Computed values

When a S substitutional (S_Si) in Si (charge +1, 1 unpaired electron) is calculated with PBEsol (remark: from a small supercell, whose images affect the defect strongly), the on-site IFC of S (softest axis) is 5.1 eV/Å², the S self-force constant in the principal direction of intermediate stiffness is 5.1 eV/Å² and the S self-force constant along the stiffest principal axis is 6.4 eV/Å². When N-site S (S_N) in AlN (charge +1) is calculated with PBEsol, the on-site IFC of S (softest axis) is 16.5 eV/Å², the S self-force constant in the principal direction of intermediate stiffness is 17.7 eV/Å² and the S self-force constant along the stiffest principal axis is 17.7 eV/Å².